compound  space group  theory  σ_abs/V for a small spherical nanoparticle in water at λ = 400–700 nm [μm²/μm³]  σ_abs/V for a small spherical nanoparticle in water at λ = 700–1350 nm [μm²/μm³]
rhombohedral Sc₈NSe₃S₃  R-3m  r2SCAN  32  7.2